First-principles data

Sb-doped cubic SrTiO3 (Pm-3m) with 12.5% of the Ti sites substituted (2.1×10²¹ cm⁻³), periodically repeated neutral dopants, lattice constants fixed at the undoped r2SCAN values, no SOC by HSE06 on r2SCAN geometries (remark: this method missed its lab check; forms that distort the whole host were lower) => electron optical effective mass 0.783 mₑ, unscreened plasma frequency 1.92 eV
2H-CdS (P6₃mc) doped with Al at 6.25% of the Cd sites (1.2×10²¹ Al per cm³), periodic impurity array (q = 0), undoped r2SCAN+rVV10 latt. params., w/o SOC by DFT-r2SCAN (remark: the same calculation in HSE06 missed its lab check) => electron optical effective mass 0.517 mₑ, unscreened plasma frequency 1.83 eV
ZnO (P63mc) at a doping level of 2.6×10²¹ cm⁻³ (6.25% substitution of Zn by As), neutral dopant superlattice, lattice fixed at the undoped r2SCAN value, Cs site, without SOC by DFT-r2SCAN (remark: the same calculation in HSE06 missed its lab check; the mass is rough, as the band is strongly mixed) => electron optical effective mass 0.685 mₑ, unscreened plasma frequency 2.31 eV
Se-doped 3C-SiC (F-43m, 7.6×10²⁰ cm⁻³, 1.56% of C sites substituted), periodically repeated neutral dopants, lattice constants fixed at the undoped r2SCAN values, no SOC by HSE06 on r2SCAN geometries (remark: this method missed its lab check) => electron optical effective mass 0.352 mₑ, unscreened plasma frequency 2.43 eV
InSb (F-43m) at a substitutional Se doping level of 9.0×10²⁰ cm⁻³ (Sb-site dopant fraction x = 6.25%), periodic impurity array (q = 0), undoped r2SCAN+rVV10 latt. params., w/o SOC by TASK on r2SCAN geometries (remark: the same calculation in HSE06 missed its lab check; the sampled k-points may miss some valleys) => electron optical effective mass 0.228 mₑ, unscreened plasma frequency 2.33 eV
2H-MoTe2 (space group P63/mmc) with Br replacing 1.56% of the Te atoms (4.1×10²⁰ cm⁻³), bulk, supercell with neutral dopants, fixed undoped r2SCAN+rVV10 lattice, Wyckoff site symmetry 3m, spin-orbit coupling omitted by r2SCAN on r2SCAN+rVV10 geometries (remark: the same calculation in HSE06 missed its lab check; another form is close in energy, and other methods may prefer it; the sampled k-points may miss some valleys) => electron optical effective mass 0.623 mₑ, unscreened plasma frequency 0.947 eV
2H-MoS2 (P63/mmc) with Re on 4.17% of the Mo sites (7.7×10²⁰ cm⁻³), bulk layered crystal, periodic array of neutral dopants, at the undoped r2SCAN+rVV10 lattice, no spin-orbit coupling by HSE06 on r2SCAN+rVV10 geometries (remark: this method missed its lab check; the sampled k-points may miss some valleys) => electron optical effective mass 0.667 mₑ, unscreened plasma frequency 1.26 eV
BP (F-43m) at a substitutional C doping level of 6.7×10²⁰ cm⁻³ (B-site dopant fraction x = 1.56%), periodically repeated neutral dopants, lattice constants fixed at the undoped r2SCAN values, no SOC by HSE06 on r2SCAN geometries (remark: this method missed its lab check; the mass is rough, as the band is strongly mixed) => electron optical effective mass 0.364 mₑ, unscreened plasma frequency 1.59 eV
anatase TiO2 (I41/amd) with a 3.12% Cl fraction on the O sublattice (1.8×10²¹ cm⁻³), neutral dopant superlattice, lattice fixed at the undoped r2SCAN value, Cs site, without SOC by TASK on r2SCAN geometries (remark: the same calculation in HSE06 missed its lab check) => electron optical effective mass 1.35 mₑ, unscreened plasma frequency 1.37 eV